interstitial H near the interface of SiO2 on 4H-SiC(1-100) (0.9 Å into the amorphous SiO2 from interface 1, bonded to 1 O at charge +1, bonded to 1 O at charge -1) was studied in HSE06 (remark: one site in one model; shallow levels aren't counted; the H stays a proton, with its electrons on the stack's own atoms), where its equilibrium charge state for EF = E_VBM of 4H-SiC equals 1 e and its lowest-formation-energy charge state at the 4H-SiC conduction band minimum equals -1 e.